Ag (space group Fm-3m), In on Ag's site / RPBE + defect scattering theory / residual resistivity in the dilute limit: 1.82 μΩ cm per at.%
the gas-phase reaction GeF4 + H2S → GeF3(SH) + HF / transition-state theory on r²SCAN-D4//PBE0-D3(BJ) (remark: not checked against measurements; the barrier from the reactants' complex may be much higher) / log10 of the rate per molecule in s⁻¹ under 100 Pa of the co-reactant (200 °C): -4.0 / log10 of the rate per molecule in s⁻¹ under 100 Pa of the co-reactant (300 °C): -2.7 / log10 of the rate per molecule in s⁻¹ under 100 Pa of the co-reactant (400 °C): -1.8